Simulation summary

Crystal  Case  Method  Remark  Result
hydroxylated bixbyite In2O3(111), with 3.4 bridging OH per nm²  surface In atom (bonded to 5 O; 1.5 Å below the adsorbate-free surface's top heavy atom) beside the adsorbed product of the step O-H* + Hf(NEtMe)4 → O-Hf(NEtMe)3* + HNEtMe, coverage 0.56 per nm²  r2SCAN on r2SCAN+rVV10 geometries  the product may have lower forms  net Bader charge of the indium atom in the ground state 1.88 e
indium phosphide InP  P vacancy, charge state +3  DFT (r2SCAN)  -  mean Bader charge on 4 In atoms at 3.1 Å from the defect centre 0.76 e; mean Bader charge on 12 P atoms at 4.2 Å from the defect centre -0.80 e